Simulation summary

Within DFT (r2SCAN), W3Cu2Al4 (C2/m, #12) is found to have an average distance from W to its 14 nearest neighbors of 2.800 angstrom.

Ba3ScNb2O9 (P-3m1, #164) was studied in PBEsol+DMFT, where its largest persistent d-electron local moment in the paramagnet equals 0.197 μB and its largest equal-time local magnetic moment of any d shell equals 1.407 μB.

Nb on the Ti site (Nb_Ti) in ordered Hf0.75Ti0.25As (P3m1, #156) (on 1 of 4 sublattice sites) was studied in DFT-PBEsol, where its DOS within ~0.4 eV of EF equals 0.359 states/eV per atom.

Nb2MoRu (Fm-3m, #225) was studied in DFT-PBEsol, where its DOS within ~0.4 eV of EF equals 0.533 states/eV per atom.

Pt2Pd4B (Fddd, #70) was studied in DFT-PBEsol, where its DOS within ~0.4 eV of EF equals 0.988 states/eV per atom.

Ta4Nb4CN3 (P3m1, #156) was studied in DFT-PBEsol, where its DOS within ~0.4 eV of EF equals 0.391 states/eV per atom.

Within DFT-PBEsol, the (11-20) surface of PdSnSe2 (R-3m, #166) (7.9 Å slab) is found to have a surface energy of 0.56 J/m².

Within GW (G0W0 from r²SCAN), In4AlAs5 (I-4) is found to have a calculated maximum bandgap in the neighbourhood of the Fermi energy of 0.713 eV and a calculated gap between the highest occupied and lowest unoccupied levels of 0.713 eV.

In substituting for Zn in HfCuZn (P31m) (1 in 9) was studied in DFT (LDA), where its DOS within ~0.4 eV of EF equals 0.606 states/eV per atom.

Within DFT (LDA), MgRuGa2 (P2_1/c, #14) is found to have a calculated E_gap of 0.00 eV.

Within rev-vdW-DF2, ordered Zr1.875Ti0.125Co (Imm2, #44) is found to have a DOS within ~0.4 eV of EF of 1.127 states/eV per atom.

Ba2Zn2Se3S (Pm, #6) was studied in DFT-PBEsol, where its ΘD (elastic) equals 184.1 K.

Experimentally, bulk GeBiSbTe4 (trigonal, R-3m) has a band gap of 0.2 eV. A two-dimensional (2D) nanosheet of GeBiSbTe4 (Pm, #6) (2L) was studied in MS1, where its calculated E_gap equals 0.00 eV.

ZnNbF6 (P312) was studied in DFT (LDA), where its DOS within ~0.2 eV of EF equals 1.458 states/eV per atom.

CdSn2Te3 (I4/mmm, #139) was studied in DFT-PBEsol, where its DOS within ~0.4 eV of EF equals 0.230 states/eV per atom.

Within BLYP, Mo3Co (Pm-3n, #223) is found to have a DOS within ~0.4 eV of EF of 1.197 states/eV per atom, a spin polarization ratio near the Fermi energy of -14.26 % and a maximum local spin moment of 0.906 μB.

Within DFT (r2SCAN), CdSnSb2 (I-42d) is found to have a cell volume per atom of 35.0 A^3/atom.

The (001) surface of Ti3Zn2O (P4_132, #213) (6.7 Å slab) was studied in hybrid DFT (HSE06), where its DOS within ~0.2 eV of EF equals 0.444 states/eV per atom.

Within DSH, Ni on the Ga site (Ni_Ga) (site 1 of 2) in Mg3Ga2Si3N8 (P-4, #81) (on 1 of 4 sublattice sites) is found to have a calculated maximum bandgap in the neighbourhood of the Fermi energy of 4.212 eV, a calculated gap between the highest occupied and lowest unoccupied levels of 4.212 eV, a net magnetic moment of the simulation cell (spin only) of 3 μB and a maximum local spin moment of 2.259 μB.

In2Al5GaTe3SeS4 (Cm, #8) was studied in rVV10, where its heat of formation equals -0.58 eV/atom.

CaLa2Ru (C2/m) was studied in PET-MAD-S 1.6 (machine-learned potential), where its bulk modulus B equals 27 GPa.

The (110) surface of CsIF (I4/mmm) (12.3 Å film) was studied in HSE12, where its calculated smallest valence-to-conduction band gap at the same k-point equals 3.661 eV.

Within hybrid DFT (HSE06), RhPt (R-3m, #166) is found to have a DOS within ~0.2 eV of EF of 1.090 states/eV per atom and a ⟨vF⟩ of 5.006 10⁵ m/s.

Within MS-PBEl, neutral Li at an interstitial site (Li_i) in ScIn2CrS6 (R3, #146) (calculated in a cell of 40 atoms) is found to have a net magnetic moment of the simulation cell (spin only) of 13 μB and a maximum local spin moment of 3.081 μB.

Within DFT (r2SCAN), a neutral Ba monovacancy (V_Ba) in KBaSb (P31m, #157) (calculated in a cell of 27 atoms) is found to have an average nearest-neighbor outward relaxation at the defect site of -0.060 angstrom and a largest atomic shift in the host crystal of 1.003 angstrom.

Within r²SCAN+D3(BJ)-ATM, the (001) surface of YWN2 (Pnma, #62) (5.2 Å slab) is found to have a calculated E_gap of 0.00 eV.

Ag on the Sc site (Ag_Sc) in discandium carbide (P-3m1, #164) (5.56% Ag substitution) was studied in DFT (r2SCAN), where its lattice parameter a equals 3.316 angstrom, its c equals 5.607 angstrom, its mean dopant–neighbour distance over the 3 closest atoms equals 2.434 angstrom and its ΔV_atom/V_atom equals -1.348 %.

Sb on the S site (Sb_S) (site 4 of 4) in V2TaMoS8 (P-6m2, #187) (on 1 of 24 sublattice sites) was studied in PBEsol+DMFT, where its largest persistent d-electron local moment in the paramagnet equals 0.585 μB and its largest equal-time local magnetic moment of any d shell equals 1.857 μB.

Within DFT (r2SCAN), As on the Te site (As_Te) (next to 6 Pb) in PbSnSeTe (R-3m, #166) (on 1 of 8 sublattice sites) (remark: doubtful) is found to have a substitution energy E_sub of 1.03 eV.

Within hybrid DFT (HSE06), the (100) surface of RbCa2Cl5 (Immm, #71) (10.5 Å slab) is found to have a mean NN distance of 2.785 angstrom, an extent of the slab's atomic coordinates along the surface normal of 9.966 angstrom and a minimum atomic pair distance r_min of 2.631 angstrom.

Within hybrid DFT (HSE06), Mo on the Al site (Mo_Al) in yttrium orthoaluminate (Pnma, #62) (on 1 of 8 sublattice sites) is found to have a lattice parameter a of 5.403 angstrom, a unit-cell edge length b of 7.423 angstrom, a c of 5.198 angstrom, a mean dopant–neighbour distance over the 6 closest atoms of 2.061 angstrom and a ΔV_atom/V_atom of 2.911 %.

C on the B site (C_B) in Mg2Sc2Ir4B (I4/mmm, #139) (on 1 of 4 sublattice sites) was studied in DFT (r2SCAN), where its DOS within ~0.4 eV of EF equals 0.276 states/eV per atom.